DFT results

| Compound | Symmetry | System | Theory | Remark | Result |
|---|---|---|---|---|---|
| CuSn<sub>4</sub> | Ccce, no. 68 | - | r2SCAN | - | formation energy 0.13 eV/atom |
| Ge<sub>2</sub>PtSe<sub>2</sub>Te<sub>2</sub> | C2/m, no. 12 | two-dimensional (2D) nanosheet, layer count 3 | LDA | - | ionization energy 5.38 eV |
| MgCd<sub>3</sub>Hg<sub>3</sub>Te<sub>7</sub> | Cm, no. 8 | neutral Te vacancy (site 5 of 7), 42 atoms per supercell, pure elements as reference | LDA | doubtful: it includes the strain energy of another functional's geometry | E<sub>form</sub> 2.47 eV |
| InAl<sub>2</sub>N<sub>2</sub>As | Cm, no. 8 | - | r2SCAN | - | lattice parameter a 13.01 Å; lattice parameter b 3.512 Å; c lattice constant 8.523 Å |
| Mo<sub>2</sub>Rh<sub>3</sub>Co<sub>3</sub> | P-6m2, no. 187 | Mn substitutional on Co, on 1 of 9 sublattice sites | SevenNet-l3i5 (machine-learned potential) | - | ΔE<sub>sub</sub> -0.15 eV |
| Rh2NiInB | P4/mmm, #123 | - | HSE06 | - | electronic density of states near the Fermi level (within about 0.4 eV) 0.156 states/eV per atom |
| TiS2 | I41/amd | Al substituting for Ti, 1 in 8 | HSE06 | - | ΔE<sub>sub</sub> 2.46 eV |
| Hf3Co2Zn3 | P31m | neutral Co vacancy, 24-atom cell | PBEsol | - | electronic density of states near the Fermi level (within about 0.4 eV) 0.649 states/eV per atom |
| Sn<sub>3</sub>CuO<sub>4</sub> | Amm2, no. 38 | two-dimensional (2D) nanosheet, 1-layer slab | HSE06 | - | electronic density of states near the Fermi level (within about 0.2 eV) 0.068 states/eV per atom |
| YScIrNi(110) slab | F-43m, no. 216 | t<sub>film</sub> = 11.6 Å | PBEsol | - | electronic density of states near the Fermi level (within about 0.2 eV) 0.575 states/eV per atom |
| V | Im-3m | Ti substituting for V, 6.25% Ti | HSE06 | - | electronic density of states near the Fermi level (within about 0.4 eV) 1.297 states/eV per atom |
| Cs<sub>2</sub>NaTiCl<sub>6</sub>(110) slab | Fm-3m, no. 225 | t<sub>film</sub> = 10.9 Å | PBEsol | - | net spin moment 0.10 Bohr magnetons per atom |
| VWIr<sub>2</sub> | P4/mmm, no. 123 | neutral H at an interstitial site, cell size N<sub>atoms</sub> = 32 | HSE03 | - | electronic density of states near the Fermi level (within about 0.4 eV) 0.569 states/eV per atom |
| CoNi<sub>3</sub>(11-20) slab | R-3m, no. 166 | t<sub>film</sub> = 3.7 Å | HSE06 | - | electronic density of states near the Fermi level (within about 0.2 eV) 0.197 states/eV per atom; DOS spin polarization near E<sub>F</sub> 8.65 %; largest local spin magnetic moment μ<sub>spin</sub> 2.233 Bohr magnetons |
| Sn<sub>4</sub>GeSi<sub>3</sub> | Amm2, no. 38 | Al substitutional on Ge, on 1 of 4 sublattice sites | PET-OMAD-S+D3(BJ) (machine-learned potential) | - | ΔE<sub>sub</sub> 0.57 eV |
| IrCo7Ni2 | C2/m | (100) surface, 18.7 Å film | PBEsol | - | E<sub>vac</sub> − E<sub>F</sub> 4.48 eV |